Formula	Space group	Method	Elastic stiffness constant C44 [GPa]	Voigt-Reuss-Hill Poisson ratio ν_VRH
AgInPb2	P-6m2	MACE-MPA-0 (machine-learned potential)	12.01	0.422